Computed values

| Crystal | Symmetry | System | Theory | Remark | Result |
|---|---|---|---|---|---|
| Ca3NiAl3Si2 | P-62m, hexagonal | - | DFT (PBEsol) | without LO-TO splitting | highest Γ-point phonon frequency 323 cm⁻¹ |
| Fr2WOCl5 | I4mm | at 8 GPa | hybrid DFT (HSE06) | - | density of states within about 0.2 eV of the Fermi energy 0.314 states/eV per atom |
| SnPbTi2O6 | P4mm, tetragonal | - | DFT (LDA) | doubtful: it relaxed to a cell whose proportions differ from the given one's by over 8% | hole conductivity effective mass (directional harmonic mean) 0.453 m_0 |
| GeS2 | Fdd2, orthorhombic | - | DFT (PBEsol) | - | static dielectric constant ε0 7.0 |